DFT results

Within DFT-r2SCAN, Hf5Sn4 in P63/mcm, #193 is found to have a volume of 21.6 Å³ per atom.